Computed values

According to r2SCAN, hafnium fluoride (P2₁/c, monoclinic) (at 600 K) has an ω at 50% κph accumulation of 59 cm^-1 and an ω at 90% κph accumulation of 171 cm^-1.
At the r2SCAN level, Ba₃Nb₂O₁₈P₄ (P1̄, triclinic) (at 300 K) shows an ω at 50% κph accumulation of 50 cm^-1 and an ω at 90% κph accumulation of 370 cm^-1.
According to r²SCAN+rVV10, Ca4Se3S (P4/mmm) (at 300 K) has an ω at 50% κph accumulation of 75 cm^-1 and an ω at 90% κph accumulation of 136 cm^-1.
According to r²SCAN+U, Mn2VO5 (C2/c) (at 600 K) has an ω at 50% κph accumulation of 82 cm^-1 and an ω at 90% κph accumulation of 351 cm^-1.
According to r2SCAN, Sn₃Mg₂O₈ (P6₃mc, hexagonal) (at 600 K) has an ω at 50% κph accumulation of 66 cm^-1 and an ω at 90% κph accumulation of 160 cm^-1.
According to r2SCAN, Dy₂OS₂ (P2₁/c, monoclinic) (at 600 K) has an ω at 50% κph accumulation of 44 cm^-1 and an ω at 90% κph accumulation of 135 cm^-1.
At the r²SCAN+rVV10 level, Ga2S3 (Cmc21) (at 600 K) shows an ω at 50% κph accumulation of 41 cm^-1 and an ω at 90% κph accumulation of 129 cm^-1.
According to r2SCAN, trihafnium tetranitride (Fd3̄m, cubic) (at 600 K) has an ω at 50% κph accumulation of 51 cm^-1 and an ω at 90% κph accumulation of 197 cm^-1.